Calculations on TlSnS<sub>3</sub> (P-1) with r²SCAN+rVV10 yield a magnetic moment per atom of 0.00 μ_B/atom.
With r²SCAN+rVV10, with faces that a learned potential relaxed and DFT didn't, we obtain for Sc<sub>3</sub>Cu<sub>4</sub>Ge<sub>4</sub> (Immm) an E<sub>f</sub> (5 nm NP, from slabs relaxed by MLIP, not DFT) of -0.429 eV atom⁻¹.
With r2SCAN, we obtain for the (110) surface of B2 MgRh a DFT-r2SCAN adsorption energy of atomic hydrogen of -1.02 eV, a DFT-r2SCAN adsorption energy of atomic sulfur of -2.431 eV and a r²SCAN adsorption energy difference ΔE_H* − ΔE_S* of 1.41 eV.
Calculations on yttrium pyrogermanate (C2/m) with r2SCAN yield a modulus of elasticity in shear of 50 GPa and a Young's modulus of 133 GPa.
Calculations on Na<sub>8</sub>Sr (I4/mmm) with r2SCAN yield a mean atomic volume of 40.1 Å³ per atom.
With G₀W₀@r²SCAN, we obtain for Ba<sub>3</sub>MoO<sub>6</sub> (R-3) (against: CdTe) a calculated fundamental band gap from G₀W₀ of 4.15 eV.
Calculations on RhNb<sub>9</sub>S<sub>20</sub> (P-1) with r²SCAN+rVV10 yield a crystallographic density D<sub>x</sub> of 4.46 g/cc, an energy relative to competing phases of 46 meV/atom, an energy of cohesion of 5.40 eV atom⁻¹ and an electronic DOS g(E<sub>F</sub>) of 0.32 per eV per atom.
With r2SCAN, we obtain for Ta<sub>3</sub>GeC (Cmcm) a crystallographic density D<sub>x</sub> of 14.35 g/cc, an energy of cohesion of 7.64 eV atom⁻¹ and an electronic DOS g(E<sub>F</sub>) of 0.365 per eV per atom.
Calculations on BaSn3S4 (Pm) with HSE06+D3 yield a calculated minimum vertical gap between the valence and conduction bands of 1.16 eV, a calculated band gap with SOC of 1.08 eV, a crystallographic density D<sub>x</sub> of 5.16 g/cc and an energy relative to competing phases of 42 meV/atom.
Calculations on Hf2Sb3Te (Cm) with r²SCAN+rVV10 yield a modulus of elasticity in shear of 51 GPa and a Young's modulus of 128 GPa.
Calculations on the (011) surface of B31 nickel monosilicide with r2SCAN (remark: on (011), nearest to Si) yield an E<sub>a</sub>(H<sub>2</sub>O* dissociation, r2SCAN) of 0.36 eV and a r2SCAN TS energy for H<sub>2</sub>O dissociation relative to the gas-phase molecule and clean surface of -0.127 eV.
With r2SCAN, we obtain for Ni<sub>4</sub>Ga<sub>3</sub>Si (R3) a r2SCAN-calculated adsorption energy E<sub>ads</sub> for CO of -1.71 eV.
With r2SCAN, we obtain for the (110) surface of tetragonal La4310 an E<sub>surf</sub> of 1.22 J m⁻².
Calculations on the (10-10) surface of Pd<sub>5</sub>AuIn<sub>3</sub> (P6<sub>3</sub>/mcm) with r2SCAN yield an E<sub>surf</sub> of 1.16 J m⁻².
Calculations on the (031) surface of La<sub>5</sub>Ge<sub>4</sub> (Pnma) with r²SCAN+rVV10 yield an E<sub>vac</sub> − E<sub>F</sub> of 3.01 eV.
With r2SCAN, we obtain for GdPt<sub>2</sub>Zn<sub>3</sub> (P6/mmm) a crystallographic density D<sub>x</sub> of 11.96 g/cc, an energy relative to competing phases of -2 meV/atom, an energy of cohesion of 4.08 eV atom⁻¹ and an electronic DOS g(E<sub>F</sub>) of 0.42 per eV per atom.